Formula & System & Theory & Remark & Result \\
\hline
amorphous In-Ga-Zn-O (In:Ga:Zn = 2:3:1) & O atom (bonded to 1 In, 1 Ga and 1 Zn; 3.28 Å from the defect) at an O vacancy holding one H (charge +1; as H on metal; the missing O was bonded to 2 In and 2 Ga; nearest metals Ga at 1.9 Å, In at 2.3 Å, Ga at 2.5 Å, In at 2.8 Å and Ga at 3.6 Å) & r2SCAN & not checked against measurements; a learned potential made the glass; without the cell's charged background, about 0.2 eV higher per unit of positive charge; with the core hole its sign may differ & initial-state O 1s core-level binding energy shift relative to the O average in the defect-free film -0.66 eV; O 1s binding energy shift in the initial-state approximation, relative to the same atom without the defect 0.08 eV \\
antiparallel CdI2-type ZnI2 bilayer, AbC AcB → AbC BaC interlayer sliding & stacking notation starts at the bottom, capitals mark anions & LDA & not checked against measurements; the LDA lacks long-range dispersion & interlayer binding energy per unit area 8.22 meV/Å² \\
CH3 adsorbed on silicon-terminated RhSi(011) with the MnP structure (lattice axes b < a < c) and a precoverage of 8.8 Cl per nm² & supercell area of 1.58 nm² & optB88-vdW//rev-vdW-DF2 & the same calculation in rev-vdW-DF2 missed its lab check on clean surfaces & energy of adsorption (negative = exothermic) -1.99 eV; adsorption energy penalty vs. the clean surface (positive = weaker binding) 0.63 eV \\
oxygen interstitial in the subsurface region of Pd(111) & O coverage 5.0 atoms/nm² (3 per cell), most weakly bound atom at its most stable subsurface site within 2.15 Å of the surface, the rest staying adsorbed & rev-vdW-DF2 & - & Δr_max of the host atoms (due to all O in the cell) 0.67 angstrom; substrate deformation energy per supercell caused by all its O atoms 1.19 eV \\